DFT results

With DFT (r2SCAN), we obtain for Nb$_3$Co$_3$C (space group Fd$\bar{3}$m) a n(Nb 4d) per atom summed over filled states of 4.2, a mean energy of the filled niobium 4d states measured from the Fermi level of -2.79 eV, a n(Co 3d) per atom summed over filled states of 7.7, a mean energy of the filled cobalt 3d states measured from the Fermi level of -2.69 eV, a n(C 2p) per atom summed over filled states of 3.2 and a mean energy of the filled carbon 2p states measured from the Fermi level of -4.45 eV.

Calculations on NiCu$_3$Zn$_4$ (space group P4/mmm) with DFT (r2SCAN) yield a mean Bader atomic volume of nickel of 12.1 Å^3, a mean Bader atomic volume of copper of 12.6 Å^3 and a mean Bader atomic volume of zinc of 12.0 Å^3.

Calculations on C$_5$H$_4$ClNO$_2$ (space group P2$_1$/c) with r²SCAN+rVV10 yield a n(N 2p) per atom summed over filled states of 3.2, a mean energy of the filled nitrogen 2p states measured from the valence band edge of -4.63 eV, a n(Cl 3p) per atom summed over filled states of 5.0 and a mean energy of the filled chlorine 3p states measured from the valence band edge of -4.12 eV.

Calculations on CaAu$_2$Ga$_3$ (space group C2/m) with DFT (r2SCAN) yield a volume-normalised absorption cross-section of a small spherical particle in water over 400–700 nm of 15 μm²/μm³ and a volume-normalised absorption cross-section of a small spherical particle in water over 700–1350 nm of 3.9 μm²/μm³.

Calculations on Nb$_3$VGa$_2$C$_2$ (space group P3m1) with DFT (r2SCAN) yield a ΔH$_f$ of -0.6 eV per atom.

With DFT (r2SCAN), we obtain for NiPt2Te4 (space group C2/m) a calculated band gap of 0.0 eV.

Calculations on Ca$_2$Pt$_4$CuGa$_3$ (space group P$\bar{4}$m2) with DFT (r2SCAN) yield a n(Pt 5d) per atom summed over filled states of 9.1, a mean energy of the filled platinum 5d states measured from the Fermi level of -3.60 eV, a n(Cu 3d) per atom summed over filled states of 9.8, a mean energy of the filled copper 3d states measured from the Fermi level of -2.65 eV, a n(Ga 4s) per atom summed over filled states of 1.4 and a mean energy of the filled gallium 4s states measured from the Fermi level of -6.90 eV.

With r²SCAN shifted to the HSE06 gap, we obtain for Ba2BiPuO6 (space group C2/m) an index of refraction at 22° to the b-axis for a wavelength of 589 nm of 2.49, a 589 nm refractive index along an indicatrix axis inclined at 26° to a of 2.52 and a n(589 nm) at 18° from c of 2.53.

Calculations on Y3RhPt2AlSn2 (space group Amm2) with DFT (r2SCAN) yield a bare intraband plasma frequency ħω_p of 3.79 eV, a minimum Drude plasma frequency over polarization directions of 2.82 eV, a first (lowest) plasmon energy of 14.94 eV, a solar absorptance at zero transmittance of 50 %, a visible light transmittance of a 10 nm film of 23 % and a width of the photon-energy range with hyperbolic dispersion of 0.00 eV.

With DFT (r2SCAN), we obtain for Sc$_8$Fe$_2$Pt (space group C2/m) a Sc–Pt nearest-neighbor distance of 2.64 Å and a Sc–Fe nearest-neighbor distance of 2.65 Å.

Calculations on Ca$_2$SnS$_4$ (space group Pbam) with DFT (r2SCAN) yield a calculated band gap of 1.1 eV. In experiments on Ca2SnS4 (orthorhombic), the band gap is 2.32 eV.

Calculations on NH$_4$Li(NH$_3$)$_4$PNH$_2$S$_3$·NH$_3$ (space group P$\bar{1}$) with r²SCAN+rVV10 yield a n(S 3p) per atom summed over filled states of 4.7 and a mean energy of the filled sulfur 3p states measured from the valence band edge of -1.42 eV.